Calculated properties

Compound	Symmetry	Case	Theory	Remark	Result
clean W(110)	-	reaction [Cl]* + Hf(NMe2)4 → NMe2* + [Cl]Hf(NMe2)3 (Hf(NMe2)4 = tetrakis(dimethylamido)hafnium) at a full inhibitor layer of trichloro(propyl)silane (bound by Si(nPr)Cl3 → SiC3H7* + 3 Cl*; 1.3 per nm²), 1.48 nm² cell, gas at 10 Pa	transition-state theory on r2SCAN+rVV10	not checked against measurements; from a constrained structure, not a true saddle; with estimated vibrations	Arrhenius activation energy referenced to the adsorbed state at 250 °C 0.70 eV; base-10 logarithm of the Arrhenius A factor for reaction from the adsorbed precursor state in s⁻¹ at 250 °C 13.1; log10(k/s⁻¹) from the adsorbed state at 250 °C 6.4; lg of the reactive collision probability at the surface at 250 °C -1.5
amorphous Si3N4 with 4.3 NH2 and 4.3 NH per 100 Å² of surface	-	reaction [C2H3O2]* + Ru(acac)3 → acac* + [C2H3O2]Ru(acac)2 (Ru(acac)3 = tris(acetylacetonato)ruthenium) at a full inhibitor layer of acetic acid (bound by AcOH + NH2* → C2H3O2* + NH3; 4.3 per nm²), less one molecule per cell,, 1.16 nm² cell, gas at 10 Pa	transition-state theory on HSE06-D3(BJ)//r2SCAN+rVV10	not checked against measurements; its edge-sharing tetrahedra may be unusually reactive; one patch of a glass that a learned potential made; the slab has a lower form; with estimated vibrations	log10(k/s⁻¹) from the adsorbed state at 250 °C -24.3
amorphous In-Ga-Zn oxide (In:Ga:Zn = 5:1:3)	-	O atom (neighbours Zn at 1.98 Å (which has 4 O), In at 2.15 Å (6 O), In at 2.20 Å (6 O); 2.67 Å from the defect) at interstitial H (charge -1; as H on metal; nearest metals Zn at 1.7 Å, In at 1.8 Å, Zn at 2.6 Å, Zn at 3.1 Å and Ga at 3.2 Å)	r2SCAN ΔSCF	not checked against measurements; a learned potential made the glass; usually not the lowest form at this charge; without the cell's charged background, about 0.2 eV higher per unit of positive charge	core-electron binding energy shift ΔCEBE of O 1s from the O mean in the defect-free film -0.70 eV
first intermediate in the aqueous cleavage of the Si-O bond of Si(OPO(OH)2)(OSiH3)2-OSiH3 (a cluster model of SiO2) by acid hydrolysis with H3O⁺	-	3 further explicit waters, etchant at 1 mol/L, associative path; at this point: adduct	ωB97M-V/SMD//B3LYP-D4	-	Si-O Wiberg bond order (bond to the leaving group) 0.69; charge of the central Si in Knizia's intrinsic atomic orbital scheme 1.88 e; net atomic charge of the leaving O from IAO population analysis -1.00 e
amorphous gallium zinc oxide (Ga:Zn = 1:1 in atomic ratio) with interstitial oxygen	-	at a site where it rests at charge 0 as a peroxide ion, with O bonded to Zn at 2.10 Å, Ga at 2.25 Å, Ga at 2.27 Å, Zn at 2.34 Å, and O bonded to Zn at 1.98 Å, Zn at 2.06 Å, Zn at 2.06 Å	HSE06 (relaxed in HSE06)	a learned potential made the glass; not checked against measurements, and a related check on crystals missed; the RPA puts such levels lower in energy; one site in one model	(0/2-) CTL below the CBM 1.51 eV
amorphous oxide of In and Ga in the atomic ratio 1:5	-	O atom (bonded to 3 Ga; 3.29 Å from the defect) at interstitial H (charge +1; as a hydroxyl; nearest metals Ga at 2.5 Å, Ga at 2.5 Å, Ga at 2.7 Å, Ga at 2.8 Å and Ga at 3.1 Å)	LAK on r2SCAN geometries	such values missed their lab check; a learned potential made the glass	¹⁷O quadrupole coupling constant (C_Q) 5.15 MHz
SiN:H (amorphous, H content 20 at.%, model Si44N62H26)	-	one Kr atom	PBE0-D3(BJ) on r2SCAN+rVV10 geometries	not checked against measurements; the glass is a bond-switching model	energy barrier for permeation from the gas phase to the highest saddle point on the most favourable path through the glass, median across 5 simulation cells 3.95 eV; median diffusion barrier over 5 cells (highest point on the lowest-barrier path through the glass, relative to the lowest-energy site) 3.35 eV
Ga2O3 (amorphous)	-	Ga atom (with a share of the trapped electrons; neighbours O at 1.91, 1.93 and 2.10 Å; nearest metal Ga at 2.48 Å; 3.69 Å from the defect) at interstitial H (charge -1; as a hydroxyl; nearest metals Ga at 2.4 Å, Ga at 2.7 Å, Ga at 3.6 Å, Ga at 3.7 Å and Ga at 3.7 Å)	r2SCAN ΔSCF	not checked against measurements; a learned potential made the glass; metals trap two of the electrons, and in HSE06 such forms are almost never as stable as charge +1; without the cell's charged background, about 0.2 eV higher per unit of positive charge	core-electron binding energy shift ΔCEBE of Ga 2p from the Ga mean in the defect-free film -0.63 eV
CaAl2Ge2	P-3m1, no. 164	r2SCAN structure	LAK	its Fermi surface is small, so slight doping could change this greatly	ballistic-limit conductance per cross-sectional area, current crossing the (0001) plane 0.00665 ×10¹⁵ S/m²; ballistic-limit conductance per cross-sectional area, current crossing the (10-10) plane 0.0119 ×10¹⁵ S/m²; ballistic-limit conductance per cross-sectional area, current crossing the (11-20) plane 0.0120 ×10¹⁵ S/m²; ballistic-limit conductance per cross-sectional area, current crossing the (10-11) plane 0.0112 ×10¹⁵ S/m²
4H-silicon carbide	P63mc, no. 186	O atom occupying a C lattice site (O(C)), 4H polytype, hexagonal (h) C site, charge +1, 1 unpaired electron, no free-carrier scattering, 1e20 defects/cm³, averaged over directions	r2SCAN + T-matrix and Boltzmann transport	this method missed its lab check on dopants that give free carriers; leaves out scattering by the defect's spin or reorientation	κ_lat at 300 K with the defects modeled as pure mass disorder 425 W/m-K
amorphous Ta2O5 with 4.7 OH per nm²	-	reaction O-H* + HfCp2Cl2 → O-Hf(C5H5)2Cl* + HCl (HfCp2Cl2 = dichlorobis(cyclopentadienyl)hafnium), 1.27 nm² cell	ωB97M-V//r2SCAN+rVV10	r2SCAN+rVV10 missed its lab check on barriers; one patch of a glass that a learned potential made; the slab has a lower form	surface reaction barrier starting from the adsorbed state 0.82 eV; transition-state level, with the zero of energy at the separated reactants -0.78 eV
O vacancy near the interface of amorphous HfO2 on monolayer MoS2	-	4.2 Å into the amorphous HfO2 from interface 1, at a site bonded to 3 Hf	HSE06+D3(BJ)	one site in one model	total spin moment in charge state +1 1 μB; minimum Hf–Hf distance across the vacancy (q = +1) 3.43 angstrom; highest Hirshfeld atomic spin density, on Hf, q = +1 0.30 μB
the reaction SiClOCH(CH2N(CH3)2)(CH3)* → SiOCH(CH2N(CH3)2)(CH3)* + Cl* on Ni/Si-terminated NiSi(010) (axes b < a < c)	-	-	rev-vdW-DF2	not checked against measurements	energy of reaction with all species adsorbed separately -0.17 eV
dissociation of adsorbed MoBr into adsorbed Mo and Br on the Si-terminated (112) surface of tetragonal MoSi2 at an initial oxygen coverage of 12.1 atoms/nm²	-	1.24 nm² cell	rev-vdW-DF2	the layer has a lower arrangement that the search missed; the surface itself rearranges; the layer rearranges into a higher form than its reference, and a lower one may exist; may include a further rebuilding of the surface	d(Mo–Br) at the transition state for the bond being cleaved 2.63 angstrom; modulus of the imaginary harmonic frequency of the transition structure on a rigid slab 33 cm^-1; net atomic Bader charges summed over the adsorbate in the transition state 0.44 e; ZPE difference between transition state and initial state -0.01 eV
elementary step RhCl(CO)2* → Rh(CO)2* + Cl* on NH-covered Rh(111) with 6.0 preadsorbed NH per nm²	-	1.01 nm² cell	harmonic transition-state theory on r2SCAN+rVV10//rev-vdW-DF2	the same calculation in rev-vdW-DF2 missed its lab check on clean surfaces' barriers; the barrier may be too high, as the path starts above the reactants' lowest state; the saddle has no imaginary mode on a rigid slab; the slab's lower magnetic state isn't used; may be too fast, as any rise to the separated fragments isn't counted	log10 of the reactive sticking probability at 300 °C, assuming no blocking by the layer 0.0
bulk diffusion of Cd in fcc Cu	-	-	RPBE	the same calculation in r2SCAN missed its lab check	substitutional Cd energy relative to the most stable Cd site there 0.00 eV; ΔE(Cd_Cu–V_Cu) vs. the lowest-energy Cd configuration there 0.79 eV
isolated neutral Ne–Hf atom pair	-	lowest electronic state found, relative to the separate atoms	scalar-relativistic CCSD(T)	not checked against measurements; lacks spin-orbit coupling, which matters here	interaction energy at a separation of 2.8 Å 0.200 eV; interaction energy at a separation of 3 Å 0.123 eV; interaction energy at a separation of 3.25 Å 0.063 eV
bixbyite In2O3	Ia-3	interstitial F, in its lowest form at each charge	HSEsol	the supercell may bias an open shell's anisotropy; not checked against measurements	lower bound over defect orientations of the formation energy change per unit tensile biaxial strain in the (001) plane, defect charge 0 -118 meV/%; biaxial strain coefficient of the defect formation energy ((001) plane, tensile positive), highest value over all orientations, charge state 0 -53 meV/%; dE_f/dε for uniaxial stress ∥ [110] (ε > 0 in tension, q = 0, min. over orientations) -80 meV/%; strain derivative of the defect formation energy for uniaxial stress along [110] (tensile strain positive), charge state 0, maximum over defect orientations 0 meV/%
amorphous Al2O3 surface bearing 7.2 OH groups per nm²	-	reaction O-H* + Mo(NMe2)4 → O-Mo(NMe2)3* + HNMe2 (Mo(NMe2)4 = tetrakis(dimethylamido)molybdenum) at a full inhibitor layer of aniline (bound by aniline + OH* → C6H6N* + H2O; 4.5 per nm²), less one molecule per cell,, 1.11 nm² cell, gas at 10 Pa	transition-state theory on rev-vdW-DF2//r2SCAN+rVV10	not checked against measurements; from a constrained structure, not a true saddle; one patch of a glass that a learned potential made; the slab has a lower form; with estimated vibrations	log10(k/s⁻¹) from the adsorbed state at 250 °C -40.2
amorphous In-Ga-Zn oxide (In:Ga:Zn = 1:3:2)	-	Ga atom (bonded to 4 O at 1.83 to 1.88 Å) (the higher in coupling of 2 such), defect-free, quenched sample 1	r2SCAN with semicore states	such values missed their lab check; a learned potential made the glass	C_Q(⁷¹Ga) -16.3 MHz
Si0.5Ge0.5(100)-(2×1), with one H on each dimer atom versus amorphous HfO2 with 6.7 OH per nm²	-	initial uptake of tetrakis(dimethylamido)hafnium with no inhibitor, precursor at 10 Pa	transition-state theory on optB88-vdW//r2SCAN+rVV10 (no better than guessing on published processes)	r2SCAN+rVV10 missed its lab check on sticking probabilities; first steps on ideal surfaces, not a film's selectivity; one patch of a glass that a learned potential made; this approach missed its lab check on selectivity; uptake on H-terminated SiGe may be too low	log10 of the uptake rate on H-terminated SiGe over that on HfO2 (150 °C) -0.7; log10 of the uptake rate on H-terminated SiGe over that on HfO2 (250 °C) -1.8; log10 of the uptake rate on H-terminated SiGe over that on HfO2 (350 °C) -2.5
diamond-cubic Ge	Fd-3m	interstitial Co	DD-RSH-CAM	a lower state may be missing; a further charge may be stable; this method missed its lab check	q_max (stable charge states) 1 e; lowest thermodynamically stable charge state 0.00 e
wurtzite AlN with Ca on 33.3% of the cation sites and Ta on 16.7% of the cation sites	-	stress-free, one quasi-random Al24Ca16Ta8N48 cell, single domain	DFT (r2SCAN)	not checked against measurements; functionals disagree widely	piezoelectric stress coefficient e33 1.97 C m⁻²
gaseous WO2(OH)(OtBu)	-	name: (tert-butoxo)(hydroxo)dioxotungsten	B2GP-PLYP-D3(BJ)//ωB97X-D3(BJ)	not checked against measurements	adiabatic IP 9.89 eV; EA_ad 0.76 eV; vertical detachment energy of the anion 2.06 eV
an isolated pair of neutral He and Ti atoms	-	lowest electronic state found, relative to the separate atoms	scalar-relativistic LDA	not checked against measurements	interaction energy at a separation of 0.25 Å 714.0 eV; interaction energy at a separation of 0.3 Å 483.2 eV; interaction energy at a separation of 0.35 Å 335.0 eV; interaction energy at a separation of 0.4 Å 237.6 eV; interaction energy at a separation of 0.45 Å 172.5 eV; interaction energy at a separation of 0.5 Å 128.1 eV
wurtzite beryllium oxide	P63mc, no. 186	Hf atom occupying a Be lattice site (Hf(Be)), charge +2, no free-carrier scattering, 1e20 defects/cm³	PBEsol (partly with r2SCAN force constants) + T-matrix and Boltzmann transport	the same calculation in r2SCAN missed its lab check on dopants that give free carriers; the defect's scattering is probably a little low; rough, as a distortion around the defect is nearly unstable	in-plane (⊥ c) lattice thermal conductivity at 300 K 124 W/m-K; lattice contribution to the thermal conductivity in the c direction at 300 K 136 W/m-K
ZnO:Hf (P6₃mc) with [Hf] = 8.8×10²⁰ cm⁻³ (2.08% of Zn sites)	-	periodic array of neutral dopants, at the undoped r2SCAN lattice, no spin-orbit coupling	DFT (r2SCAN)	not checked against measurements	Fermi energy measured from the bottom of the conduction band 1.451 eV
gas-phase ion-pair formation e⁻ + SnH2(NMe3) → SnH(NMe3)⁺ + H⁻ + e⁻	-	-	CCSD(T)//ωB97X-D3(BJ)	not checked against measurements	thermochemical threshold E_th(0 K) 7.89 eV
the gas-phase reaction Zr(NMe2)3(OtBu) → Zr(NMe2)3(OH) + Me2C=CH2	-	-	transition-state theory on CCSD(T)//PBE0-D3(BJ)	not checked against measurements	log10[k∞(200 °C)/s⁻¹] -15.9; log10[k∞(300 °C)/s⁻¹] -10.7; log10[k∞(400 °C)/s⁻¹] -7.0
non-crystalline In–Ga–Zn oxide with [In]:[Ga]:[Zn] = 1:1:2	-	O atom (bonded to 2 In, 1 Ga and 1 Zn; 2.77 Å from the defect) at interstitial H (charge -1; as a hydroxyl; nearest metals In at 2.5 Å, In at 2.6 Å, Zn at 2.6 Å, Zn at 2.8 Å and In at 2.9 Å)	DFT (r2SCAN)	such values missed their lab check; a learned potential made the glass; metals trap two of the electrons, and in HSE06 such forms are almost never as stable as charge +1; the sign means little, as η is near 1	¹⁷O quadrupole coupling constant (C_Q) 2.72 MHz; quadrupolar asymmetry 0.93
isolated neutral In–Au atom pair	-	lowest electronic state found, the interaction energy over the bare nuclei's repulsion	scalar-relativistic r2SCAN	not checked against measurements	Coulomb screening function at an internuclear distance of 1.5 Å 0.000959; Coulomb screening function at an internuclear distance of 1.6 Å 0.000626; Coulomb screening function at an internuclear distance of 1.8 Å 0.000219; Coulomb screening function at an internuclear distance of 2 Å 1.45e-05; Coulomb screening function at an internuclear distance of 2.2 Å -8.63e-05; Coulomb screening function at an internuclear distance of 2.4 Å -0.000133
monoclinic (P21/c) Hf0.5Zr0.5O2 with Ce on 6.25% of the cation sites	-	clamped to the polar phase's (001) plane at 0% biaxial strain, in its own lowest orientation, one quasi-random Hf15Zr15Ce2O64 cell	r2SCAN+rVV10	-	monoclinic angle 98.5 deg; volume/cation 34.88 Å³; σ_∥ (mean in-plane stress, tensile positive) -0.9 GPa